compound & case & theory & peak magnitude of the restoring force acting on the F recoil [eV/Å] & height gained by the fluorine atom at the force maximum [Å] & exit angle relative to the surface normal as the fluorine breaks free [°] & surface-parallel component of the F kinetic energy at escape [eV] & kinetic energy Ek of the slab as the fluorine atom comes free of the surface [eV] & maximum atomic displacement in the slab as the F atom clears the surface [Å] \\
\hline
initially clean Al(111) with 10.9 F atoms added per nm² & recoil ejection of F from the surface, PKA: outermost F with 1 F–Al bond to the surface, E_PKA = 8.906 eV, direction: outward normal, cell: 0.83 nm², temperature: 0 K, one trajectory & r2SCAN molecular dynamics & 4.53 & 0.45 & 10 & 0.06 & 0.48 & 0.40 \\
fluorinated α-Al2O3(0001), with 15.3 bridging F per nm², then modified (O replaced by 2 F: 0.7 per nm²) & recoil ejection of F from the surface, PKA: outermost F with 1 F–Al bond to the surface, E_PKA = 8.38 eV, direction: outward normal, cell: 1.37 nm², temperature: 0 K, one trajectory & r2SCAN molecular dynamics & 4.90 & 0.45 & 2 & 0.00 & 0.37 & 0.54 \\
initially clean Cu(111) with 6.1 F atoms added per nm² & recoil ejection of F from the surface, outward normal impulse on an outermost fluorine atom bound to the surface via 3 copper neighbors, recoil energy 4.32 eV, one trajectory in a 0.66 nm² simulation cell at 0 K & r2SCAN molecular dynamics & 2.62 & 0.71 & 0 & 0.00 & 0.08 & 0.13 \\